With r2SCAN, we obtain for SnTiHfSiO8 (space group #119) (remark: doubtful: the cell and its end members may not have kept one structure) an alloy formation enthalpy from the I-4m2 parent compounds Hf2SnSiO8 and Ti2SnSiO8 of -19.86 meV/atom.